First-principles data

Calculations on Cu2InAlO4 (space group C2/m) (+0.5% (001) biaxial strain) with DFT (PBEsol) yield a volume per atom of 11.8 Å³/atom.

With DFT (PBE), we obtain for HfNi2Si2 (space group I4/mmm) a lattice constant a of 3.752 Å, a c of 9.689 Å, a crystal density of 8.570 g/cm³, a mean nearest-neighbour distance of 2.391 Å, a distance from silicon to the closest atom in its first coordination shell of 2.266 Å and a longest Si–neighbour distance in the first coordination sphere of 2.305 Å.

With rigid-ion Morse (force field), we obtain for Zr2GeSiO8 (space group I-4) (uniaxial strain ε = +2.4% along [110]) a volume per atom of 10.3 Å³/atom.

Calculations on In4NP2As (space group R3m) with DFT (PBE) yield a formation energy per atom of -0.06 eV/atom.

With DFT (PBEsol), we obtain for SrAl2ZrO6 (space group P4/mmm) a lattice constant a of 3.679 Å, a c of 7.378 Å, a crystal density of 5.467 g/cm³ and a mean nearest-neighbour distance of 1.978 Å.

With DFT (PBEsol), we obtain for Mo6SnS8 (space group R-3) (uniaxial strain ε = +0.8% along [0001]) (remark: doubtful) a density of states within about 0.4 eV of the Fermi energy of 0.468 states/eV per atom.

Calculations on PbFe2TiO6 (space group R3) with DFT (PBEsol) yield a largest single-site spin moment (m_max) of 3.635 μ_B.

With HSE06@PBE, we obtain for ZnGa6SiN8 (space group P-42m) a calculated min. direct gap of 3.125 eV.

Calculations on a sheet of InS (+0.5% biaxial strain in its plane) with rSCAN yield a direction-averaged hole mass m_h (harmonic mean) of 0.526 m0.

Calculations on MgZnO2 (space group R3m) (-0.75% biaxial strain in the (10-10) plane) with DFT (PBEsol) (remark: doubtful) yield a direction-averaged hole mass m_h (harmonic mean) of 0.721 m0.

With DFT-LDA, we obtain for Fe2CoNi2 (space group R-3m) a density of states within about 0.2 eV of the Fermi energy of 1.414 states/eV per atom, a spin polarisation of the electronic states near the Fermi level of -23.47 % and a largest single-site spin moment (m_max) of 2.196 μ_B.

With r2SCAN meta-GGA, we obtain for Fe4Ni (space group C2/m) (+3% (100) biaxial strain) (remark: doubtful: it includes the strain energy of another functional's geometry) a strain energy of -12.40 meV per atom.